Computed values

formula	symmetry	case	functional	remark	substitutional energy [eV]
Hf2MnB2	P4/mbm	Re substituting for Mn, 1 in 6	MS-B86bl	doubtful: it includes the strain energy of another functional's geometry	-0.41
HfZr2TaSe8	P2/m	S-for-Se substitution (S_Se) (site 3 of 4), substituted fraction x = 1/16	vdW-DF3-opt2	-	-0.50
H2MoO3Cl2	Pmn21	Nb substituting for Mo, 1 in 4	HSE06 hybrid DFT	doubtful: it includes the strain energy of another functional's geometry	-0.41
stannite copper cadmium tin selenide	I-42m	O-for-Se substitution (O_Se), substituted fraction x = 1/16	SOGGA11	doubtful: it includes the strain energy of another functional's geometry	-0.23
L12 PdCu3	Pm-3m	Nb substituting for Pd, 1 in 8	DFT-LDA	doubtful: it includes the strain energy of another functional's geometry	1.44
Al4PAs3	Pmn21	Zn-for-Al substitution (Zn_Al) (site 3 of 4), substituted fraction x = 1/16	AM05	doubtful: it includes the strain energy of another functional's geometry	1.32
HfTiNi2Cu2In2	P-4m2	Sn-for-In substitution (Sn_In) (site 1 of 2), substituted fraction x = 1/8	r²SCAN+SOC	doubtful: it includes the strain energy of another functional's geometry	-0.16
SrHf2N3	C2/m	P-for-N substitution (P_N) (4-fold site), substituted fraction x = 1/15	r2SCAN meta-GGA	doubtful	2.72
Sc2S3	Fddd	Ga substituting for Sc (site 2 of 2), 1 in 16	HSE06 hybrid DFT	-	4.54
silver trifluoride	Im-3	O-for-F substitution (O_F), substituted fraction x = 1/24	SevenNet-0 (machine-learned potential)	-	2.78
CuSbSnS4	Imma	Pb substituting for Sb, 1 in 4	HSE06 hybrid DFT	-	-0.01
NiTa2O6	P42/mnm	Sn substituting for Ta, 1 in 8	DFT-LDA	doubtful: it includes the strain energy of another functional's geometry	5.89
Ba2IrO4	I4/mmm	Cd-for-Ir substitution (Cd_Ir), substituted fraction x = 1/5	r²SCAN+SOC	-	-1.14
Sr5BiAs2	Fmmm	Sb-for-As substitution (Sb_As), substituted fraction x = 1/8	r2SCAN meta-GGA	-	0.50
Sc2ZrS3	P63/mmc	Ti-for-Zr substitution (Ti_Zr), substituted fraction x = 1/6	r2SCAN meta-GGA	-	0.79
PdPt3S4	P42/m	Cl substituting for S, 1 in 16	HSE06 hybrid DFT	doubtful: it includes the strain energy of another functional's geometry	1.78
CrIr3	Pm-3m	Ru-for-Ir substitution (Ru_Ir), substituted fraction x = 1/24	PET-OMat-S (machine-learned potential)	-	0.29
Co5Pt7	Cm	Ir-for-Co substitution (Ir_Co) (site 4 of 5), substituted fraction x = 1/15	DFT-LDA	doubtful: it includes the strain energy of another functional's geometry	0.19
PtAg3	Pm-3m	Ga-for-Ag substitution (Ga_Ag), substituted fraction x = 1/24	r2SCAN meta-GGA	-	-1.08
RbAgC2	P4/mmm	Cs substituting for Rb, 1 in 8	PBEsol+D3(BJ)	doubtful: it includes the strain energy of another functional's geometry	0.04
D022 vanadium trialuminide	I4/mmm	Sc-for-Al substitution (Sc_Al) (site 1 of 2), substituted fraction x = 1/27	GGA-PBEsol	-	0.44
Sc5Ga3N8	P2/m	Sn substituting for Ga (site 2 of 2), 1 in 6	PET-OMAD-S+D3(BJ) (machine-learned potential)	-	0.93
ZnSiO3	Ibam	Ga substituting for Si, 1 in 8	GGA-PBEsol	-	5.44
silicon disulfide	P21/c	Bi-for-Si substitution (Bi_Si), substituted fraction x = 1/12	HSE06+D3(BJ)	doubtful: it includes the strain energy of another functional's geometry	3.11
NbRhNi2	Pmmn	Ru-for-Rh substitution (Ru_Rh), substituted fraction x = 1/8	GGA-PBEsol	-	0.47
Mg2C	Fm-3m	Cd substituting for Mg, 1 in 32	GGA-PBEsol	-	1.09
Y5Zn2Bi	I4/mcm	Zr-for-Y substitution (Zr_Y) (14-fold site), substituted fraction x = 1/20	HSE06 hybrid DFT	doubtful: it includes the strain energy of another functional's geometry	0.87
Ga2Al4As5Sb	R3	Si-for-Ga substitution (Si_Ga) (next to 4 As), substituted fraction x = 1/8	HSE06 hybrid DFT	doubtful: it includes the strain energy of another functional's geometry	2.00
Hg2Zn3S4Se	Cm	Cl-for-S substitution (Cl_S) (site 3 of 4), substituted fraction x = 1/20	HSE06 hybrid DFT	-	0.63
Ca2Ag4Zn3Al	C222	Li-for-Zn substitution (Li_Zn) (8-fold site), substituted fraction x = 1/9	GGA-PBEsol	-	-0.03
Mg5P8	C2/m	Be substituting for Mg (site 3 of 3), 1 in 20	DFT-LDA	doubtful: it includes the strain energy of another functional's geometry	1.85
Mg2AuGa2	C2/m	Cu-for-Au substitution (Cu_Au), substituted fraction x = 1/6	PET-OMAD-S (machine-learned potential)	-	0.86